Computed values

| Formula | Space group | System | Functional | E_f [eV] |
|---|---|---|---|---|
| CsAsBr4 | C2/m, #12 | neutral vacancy on the Br sublattice (V_Br), Br-rich regime | r2SCAN+rVV10 | 1.68 |
| Cu2HgSnTe2S2 | C2, #5 | neutral vacancy on the Cu sublattice (V_Cu), Cu-rich regime | r2SCAN+rVV10 | 0.53 |
| ThPtAl4 | Cmcm | neutral Al vacancy, Al-rich | DFT-r2SCAN | 1.32 |
| AgCdAlTe3 | Cm, #8 | neutral vacancy on the Ag sublattice (V_Ag), Ag-rich regime | r2SCAN+rVV10 | 0.28 |